First-principles data

ωB97M-V//ωB97X-D3(BJ) run on loss of H⁻ from the loosely bound InH3(PH3)⁻ complex to give InH2(PH3) in the gas phase (remark: not checked against measurements) finished: dissociation energy D_0 = 2.64 eV